Computed values

1. monoclinic CrMoN₆Ta₂W₂ (space group #12): PET-OMat-S (machine-learned potential) incompressibility 344 GPa
2. rhombohedral FeMn₃Si₄ (space group #146), Fe_Si⁰ center (next to 1 Fe, 6 Mn and 6 Si), 32-atom cell: rSCAN DOS within ~0.4 eV of E_F 0.456 states/eV per atom, spin polarisation near the Fermi level -32.15 %, M_tot per cell 34.5 Bohr magnetons, highest spin moment of any atom 2.894 Bohr magnetons
3. tetragonal CdPd₂Ti (space group #123): PET-OMat-S (machine-learned potential) V/N 17 Å3/atom
4. LiBaInCl6 (space group P312), (11-20) surface, 13.1 Å film: BEEF-vdW calculated band gap 3.1 eV
5. Fe₂Ge, (10-10)-oriented film, about 11 Å thick, with Pt for the outermost Fe: BLYP net magnetization 1.2 μB per atom
6. orthorhombic Co₅Ir₃Mo₈ (space group #42): r2SCAN meta-GGA volumetric mass density 12.55 g/cm³, mean nearest-neighbour distance 2.619 Å, cell length a 8.666 Å, b-axis length 10.68 Å, unit-cell parameter c 9.372 Å, mean interatomic distance between iridium and its 12 nearest neighbouring atoms 2.685 Å
7. orthorhombic ordered PbS₀.₈Te₀.₂ (space group #71), (010) face, 12.1 Å film: r2SCAN meta-GGA electron affinity χ 3.1 eV
8. cubic PuRh₃ (space group #221), (111) face, 9.1 Å film: LDA (VWN) DOS within ~0.2 eV of E_F 4.520 states/eV per atom
9. rhombohedral AgPd₄Sc₃ (space group #166), Va_Pd⁰ center (next to 3 Ag, 6 Pd and 5 Sc), 32-atom cell: r2SCAN meta-GGA DOS within ~0.4 eV of E_F 0.563 states/eV per atom
10. tetragonal Ag₅Cu₄ (space group #139): MACE-MPA-0 (machine-learned potential) V/N 15 Å3/atom
11. K2CdSnS4 (space group I-4): HSE06 hybrid DFT calculated minimum vertical band gap 2.983 eV, harmonic average of the effective mass of holes over crystal directions 0.941 m_0
12. Ni2Ge (space group P63/mmc), Pt substituting for Ni (14-fold site), 1 in 24: r²SCAN+rVV10 substitution energy E_sub 0.1 eV
13. Ca2PbBr6, neutral Br vacancy (next to 1 Ca and 2 Pb) in a sheet, 27-atom cell: r²SCAN+rVV10 (remark: doubtful) ionization potential (IP) 5.1 eV
14. orthorhombic Ge₃Ni₄Y₂Zn (space group #21), Cu_Ni center (site 2 of 3), 1 in 12: GGA-PBEsol DOS within ~0.4 eV of E_F 0.629 states/eV per atom
15. trigonal ordered Cs₁.₅Rb₁.₅Bi (space group #156): GGA-PBEsol E_form -0.4 eV per atom
16. rhombohedral BeHg₃S₃Te (space group #160): SevenNet-0 (machine-learned potential) V/N 25 Å3/atom